Calculated properties

PBEsol run on alpha-Al2O3 (R-3c), H on O's site, charge -1, H relaxed off the site, like an interstitial beside a vacancy finished: interatomic distance between H and the 3rd through 4th nearest of the oxygen atoms neighboring it or its unrelaxed position = 2.19 Å, k_stretch(H–O) for the 3rd–4th closest O to H among those adjacent to it or to its initial site = 3.4 eV/Å², 5th shortest H···O contact distance among O atoms adjacent to H or to its initial position = 2.28 Å, H–O stretching force constant for the 5th nearest O among the neighbors of H and of its initial site = 2.9 eV/Å², H–Al distance for the 3rd nearest Al atom among the neighbors of H and of its initial site = 2.51 Å, stretching constant k(H–Al) for the 3rd nearest Al among atoms neighboring H or its starting site = -0.1 eV/Å²
PBEsol run on wurtzite BeO (No. 186), interstitial H atom (H_i), in the q = +1 charge state (remark: its small supercell probably lowers the symmetry) finished: nearest-neighbor H–O distance = 0.98 Å, nearest-neighbor H–Be distance = 1.76 Å, H–O distance to the 2nd nearest O atom = 2.12 Å, hydrogen–beryllium separation for the 2nd to 3rd closest neighbouring beryllium atoms = 2.13 Å, 3rd to 4th shortest H–O interatomic distance = 2.14 Å, H–Be distance (4th nearest Be atom) = 2.14 Å